orthorhombic BaPdS₂(110)/hexagonal BeO(10-10) interface by r²SCAN+rVV10 → work per unit area to separate the interface into two free surfaces 0.44 J/m^2, closest atomic contact across the interface 2.66 angstrom, interface dipole Δ -0.33 eV
tetragonal HgCdTe₂(100) [zincblende (110)]/orthorhombic InS(010) interface by r²SCAN+rVV10 → work per unit area to separate the interface into two free surfaces 0.50 J/m^2, closest atomic contact across the interface 2.54 angstrom, interface dipole Δ -1.16 eV
2H-AgAlO₂(10-10)/rhombohedral RbDyS₂(10-14) interface by r²SCAN+rVV10 → work per unit area to separate the interface into two free surfaces 0.82 J/m^2, closest atomic contact across the interface 2.27 angstrom, interface dipole Δ 0.69 eV
cubic Ho₂O₃(100)/triclinic HfZrO₄(001) [baddeleyite (001)] interface by r²SCAN+rVV10 → work per unit area to separate the interface into two free surfaces 1.90 J/m^2, closest atomic contact across the interface 1.95 angstrom, interface dipole Δ -0.05 eV
cubic LaPd₃(111)/hexagonal InGaO₃(0001) interface by r²SCAN+rVV10 (remark: this method failed a lab check: work of separation) → work per unit area to separate the interface into two free surfaces 2.38 J/m^2
Tl(0001) on NiGe(111) (MnP structure) by r²SCAN+rVV10 → reversible work per unit area to separate the interface into two free surfaces 1.17 J/m^2, W_ad (capped at 2γ_metal) 0.94 J/m^2, wetting angle θ 0 °, equilibrium interface separation d_eq 1.94 angstrom
TiSi-terminated Ti₅Si₃(10−11) (Mn5Si3 type) covered by Tl(0001) by r²SCAN+rVV10 → reversible work per unit area to separate the interface into two free surfaces 1.62 J/m^2, W_ad (capped at 2γ_metal) 0.94 J/m^2, wetting angle θ 0 °, equilibrium interface separation d_eq 1.67 angstrom
tetragonal FePt(001)/hexagonal Hf₅Al₃N(10-10) interface by r²SCAN+rVV10 → work per unit area to separate the interface into two free surfaces 4.95 J/m^2, closest atomic contact across the interface 2.49 angstrom, ΔΦ (FePt relative to Hf₅Al₃N) 0.45 eV
TiC(001) (rock salt type) covered by Sb(0001) by r²SCAN+rVV10 → reversible work per unit area to separate the interface into two free surfaces 0.58 J/m^2, W_ad (capped at 2γ_metal) 0.58 J/m^2, wetting angle θ 23 °, equilibrium interface separation d_eq 2.58 angstrom
tetragonal BaMoO₄(101)/hexagonal Si₃N₄(11-20) interface by r²SCAN+rVV10 → work per unit area to separate the interface into two free surfaces 2.18 J/m^2, closest atomic contact across the interface 1.63 angstrom, interface dipole Δ -2.90 eV
P63/mmc Mo2GaC(0001) on Pm-3m LaMg(110) by r²SCAN+rVV10 → work per unit area to separate the interface into two free surfaces 3.13 J/m^2, closest atomic contact across the interface 2.76 angstrom, ΔΦ (Mo₂GaC relative to LaMg) 1.34 eV
tetragonal CuInSe₂(110)/tetragonal ZnGeAs₂(110) interface by r²SCAN+rVV10 → reversible work per unit area to separate the interface into two free surfaces 1.35 J/m^2, minimum atom–atom separation across the interface 2.33 angstrom, interface dipole Δ 0.00 eV
Pd(111) on LiYF4(112) (scheelite structure) by r²SCAN+rVV10 (remark: this method failed a lab check: a work of adhesion's change between two substrates) → reversible work per unit area to separate the interface into two free surfaces 0.55 J/m^2, W_ad (capped at 2γ_metal) 0.55 J/m^2, wetting angle θ 135 °
bilayer of Ti₂PTe₂ by r²SCAN+rVV10 (remark: this method failed a lab check: work of separation) → energy per unit area required to separate the layers 0.361 J/m^2
C2/m CuNbO3(110) on Fm-3m BaS(100) by r²SCAN+rVV10 → work per unit area to separate the interface into two free surfaces 1.17 J/m^2, closest atomic contact across the interface 2.61 angstrom, interface dipole Δ 2.18 eV
fcc Ag(111)/trigonal Te(10-10) interface by r²SCAN+rVV10 (remark: this method failed a lab check: work of separation) → work per unit area to separate the interface into two free surfaces 0.85 J/m^2